crystal	space group	system	method	result
tantalum diantimonide (TaSb2)	C2/m, #12	element: Sb	r²SCAN+rVV10, harmonic	lowest zone-center optical phonon frequency from r2SCAN (imaginary modes shown as negative) 97 cm⁻¹; highest Γ-point phonon frequency without LO-TO splitting (r2SCAN) 227 cm⁻¹; lowest r2SCAN phonon frequency at zone-boundary points q = G/2 (negative if imaginary) 55 cm⁻¹; r2SCAN imaginary soft-mode frequency (most negative value, 0 if none) 0 cm⁻¹; r²SCAN maximum phonon frequency ω_max 227 cm⁻¹; mode-averaged phonon frequency ω_avg from the r2SCAN meta-GGA 143 cm⁻¹
W2MoS6	P3m1, #156	temperature: 300, mass of: W, mass: 96.0	Boltzmann equation in r²SCAN+rVV10, with W's mass set to 96	directionally averaged κ_L at room temperature from the r2SCAN phonon BTE with one element's mass altered 81.26 W/(m·K); lattice thermal conductivity along the most conductive direction at room temperature (BTE, r2SCAN, atomic mass of one element changed) 120.91 W/(m·K); κ_lat along the lowest-conductivity axis (T = 300 K, BTE, r²SCAN, mass of one atomic species changed) 1.97 W/(m·K); lattice thermal conductivity anisotropy κ_max/κ_min at room temperature with one element's mass changed (BTE, r2SCAN) 61.38; mean phonon thermal conductivity of the isotopically pure crystal at room temperature from the Boltzmann transport equation in r2SCAN, with the mass of one element altered 88.90 W/(m·K); mean relative phonon linewidth at room temperature (BTE, r2SCAN, one element's mass changed) 0.18 %